Simulation summary

an O vacancy with added N near the interface of orthorhombic Hf0.5Zr0.5O2(100) on amorphous Al2O3, 0.0 Å into the amorphous Al2O3 from interface 1 / r2SCAN (remark: one site in one model; a lower structure may be missing; not checked against measurements) / energy required to remove the N atom to a free neutral atom at fixed defect charge +2: 1.76 eV / binding energy (positive if bound) relative to a free N atom (Fermi level at mid-gap of orthorhombic Hf0.5Zr0.5O2): 4.17 eV
silicon carbide [P6_3mc], Si on the C sublattice at the Si-terminated core of the 90° basal-plane Shockley partial, 4H polytype, Burgers vector 1/3⟨1-100⟩, line along ⟨11-20⟩, glide plane (0001), core structure: glide set, with the single-period reconstruction, one defect per 12.3 Å of line / r2SCAN (remark: this method missed its lab check in Si) / segregation energy to the dislocation with EF at VBM + 0.51 eV, sign chosen so that positive means attraction: 2.79 eV / segregation energy to the dislocation with EF at VBM + 2.07 eV, sign chosen so that positive means attraction: 2.39 eV
ferroelectric orthorhombic hafnium oxide, O_i–Si_Hf pair, charge +1, C1 symmetry, local vibrational mode: the only one, mainly a stretch of O-O / HSE06 at r²SCAN's lattice (remark: its lab check passed, but had no case like this) / harm. freq.: 1286 cm-1
gaseous SbMe2(OSiMe3), name: dimethyl(trimethylsiloxo)antimony / B2GP-PLYP-D3(BJ)//ωB97X-D3(BJ) (remark: not checked against measurements; the ion is at best metastable) / adiabatic electron affinity: -0.06 eV / E(neutral) − E(anion) at the anion's equilibrium geometry: 1.17 eV
alpha-quartz silica [P3_221], Tc_Si defect, net magnetization 4 μB (q = -1), 3 μB (q = -2) / HISS (remark: such barriers missed their lab check, and real ones can be far lower) / classical activation energy for electron capture at charge -1, from the CC diagram: 0.00 eV / Marcus barrier height for electron trapping at the defect with charge -1: 0.00 eV
rhombohedral LaAlO3 [R-3c], N on O's site next to a vacancy of La, in its lowest form at each charge / HSE06 (remark: rough, as the host's stress is far from linear; the supercell may bias an open shell's anisotropy; not checked against measurements) / dE_f/dε_∥ ((001) biaxial strain, tension positive, charge state +1, EF = E_VBM): -19 meV/% / strain derivative of the defect formation energy for uniaxial stress along [100] (tensile strain positive), charge state +1, EF at the VBM, minimum over defect orientations: -102 meV/% / formation energy change per unit tensile strain under [100] uniaxial stress, highest value over orientations, q = +1, EF at the valence band maximum: 47 meV/%
grain-boundary diffusion of C along the (11-23)[1-100] symmetric tilt boundary of hcp Ru / RPBE (remark: the same calculation in r2SCAN missed its lab check) / activation energy for diffusion along [1-100] (including any defect formation energy): 0.40 eV / activation energy for diffusion along [11-2-2] (including any defect formation energy): 0.92 eV / minimum activation energy over directions, referenced to bulk diffusion: -1.00 eV / activation energy of the triple product sδD_gb minus that of bulk diffusion (easiest direction): -2.06 eV
reaction Rh(acac)(cod)* → Rh(cyclo[CH2CH2CHCHCH2CHCHCH])(acac)* + H* on Rh(211), acac: acetylacetonate, cod: 1,5-cyclooctadiene / rev-vdW-DF2 / net atomic Bader charges summed over the adsorbate in the transition state: -0.45 e / ΔZPE‡ (forward): -0.14 eV
an O vacancy near the interface of SiO2 on 4H-SiC(1-100), 5.5 Å into the amorphous SiO2 from interface 1, at a site bonded to 2 Si / HSE06 (remark: one site in one model; this method missed its lab check; includes rebonding) / mass-weighted atomic displacement on charge capture or emission, ΔQ (+2/0): 9.2 amu^½ Å
a-In-Sn-O (In:Sn = 9:1) containing an H_i defect, one H–In bond (1.86 Å) and one H–Sn bond (1.90 Å), first O neighbour of H at 2.46 Å, defect in the -1 charge state / r2SCAN (remark: a learned potential made the glass; this method's wavenumbers just missed their lab check) / harmonic ν_max of H: 1360 cm-1 / QTAIM charge of H: -0.42 e
β-Si3N4(0001) with 6.0 NH2 and 6.0 NH per nm², reaction N-H* + N-Sn(NMe2)3* → (N)2Sn(NMe2)2* + HNMe2 (later ligand exchange; following N-H* + Sn(NMe2)4 → N-Sn(NMe2)3* + HNMe2; the grafted Sn is bonded to one NH of the surface), 1.50 nm² cell / transition-state theory on RPBE//r²SCAN+rVV10 (remark: r2SCAN+rVV10 missed its lab check on barriers; may be largely strain) / log₁₀(k/s⁻¹) for barrier crossing at 100 °C: -4.0 / log₁₀(k/s⁻¹) for barrier crossing at 200 °C: -0.5 / log₁₀(k/s⁻¹) for barrier crossing at 300 °C: 1.8 / log₁₀(k/s⁻¹) for barrier crossing at 400 °C: 3.4
antipolar orthorhombic (Pbca) ZrO2 doped with 6.25 cat.% Er, charge-compensated by oxygen vacancies on 1.56% of the O sites, in-plane cell vectors of the polar phase's (111) plane scaled by -2% biaxial strain, own orientation of lowest energy, one special quasi-random Zr30Er2O63 cell / r²SCAN+rVV10 / average Bader charge per Er atom: 2.19 e / average Bader charge per Zr atom: 2.68 e / average Bader charge per O atom: -1.35 e